DFT results

RPBE//rev-vdW-DF2 predicts that the reaction Si2H6* → 2 SiH3* on Ru(0001) precovered with 11.8 Si per nm² (1.02 nm² cell) (remark: the surface itself rearranges; the layer rearranges into a lower form than its reference; the layer has a lower arrangement that the search missed; a lower path, on which other bonds change too, may exist) has a reverse activation barrier from the separately adsorbed products of 2.51 eV. r2SCAN+rVV10//rev-vdW-DF2 gives *MoO₂ → *MoO + *O on Mo(110) predosed with oxygen to 10.7 atoms nm⁻² (cell cross-section 1.12 nm^2) (remark: the same calculation in rev-vdW-DF2 missed its lab check on clean surfaces' barriers; the layer rearranges into a higher form than its reference, and a lower one may exist; an adsorbed state may be short-lived; the layer has a lower arrangement that the search missed; the barrier may be too high, as the path starts above the reactants' lowest state; the saddle has no imaginary mode on a rigid slab; the barrier may be too low, as DFT didn't follow the whole path) a reverse activation barrier from the separately adsorbed products of 1.60 eV. optB88-vdW//rev-vdW-DF2 gives the reaction AlH(CH3)2* → AlH(CH3)* + CH3* on Al/Ni-terminated NiAl(110) precovered with 8.5 CO per nm² (cell cross-section 0.94 nm^2) (remark: the same calculation in rev-vdW-DF2 missed its lab check on clean surfaces' barriers; the layer rearranges into a higher form than its reference, and a lower one may exist) a reverse activation barrier from the separately adsorbed products of 0.32 eV. optB88-vdW//rev-vdW-DF2 predicts that the reaction of adsorbed SiH₄ with adsorbed Cl to give adsorbed SiH₃ and adsorbed HCl on Rh(111) pre-covered with 6.0 Cl atoms per nm² (cell cross-section 1.01 nm^2) (remark: the same calculation in rev-vdW-DF2 missed its lab check on clean surfaces' barriers; a bond is so stretched that an adsorbate may be little more than its pieces; an adsorbed state may be short-lived) has a reverse activation barrier from the separately adsorbed products of 0.69 eV. RPBE//rev-vdW-DF2 gives H₂O(ads) → OH(ads) + H(ads) on MoSi₂(112) (tetragonal, Si termination, O precoverage 14.5 nm⁻²) (cell cross-section 1.24 nm^2) (remark: the surface itself rearranges; the layer rearranges into a lower form than its reference; the layer has a lower arrangement that the search missed; the barrier may be too high, as the path starts above the reactants' lowest state; the layer rearranges into a higher form than its reference, and a lower one may exist; may include a further rebuilding of the surface) a reverse activation barrier from the separately adsorbed products of 1.75 eV. RPBE//rev-vdW-DF2 gives the reaction Al(CH3)2Cl* → Al(CH3)2* + Cl* on Al-terminated θ-CuAl2(001) precovered with 6.8 CH3 per nm² (cell cross-section 1.46 nm^2) (remark: the surface itself rearranges; the layer rearranges into a higher form than its reference, and a lower one may exist; the saddle is mainly another motion than the bond's breaking) a reverse activation barrier from the separately adsorbed products of 0.54 eV and an energy of the transition state relative to the gas-phase reactant of 2.25 eV. RPBE//rev-vdW-DF2 predicts that the surface reaction IrF_ad → Ir_ad + F_ad on O/Ir(211) (O precoverage 11.0 atoms nm⁻²) (cell cross-section 1.09 nm^2) (remark: the layer rearranges into a higher form than its reference, and a lower one may exist; an adsorbed state may be short-lived; the barrier may be too high, as the path starts above the reactants' lowest state; the search may have missed a lower arrangement of the layer) has a reverse activation barrier from the separately adsorbed products of 0.72 eV.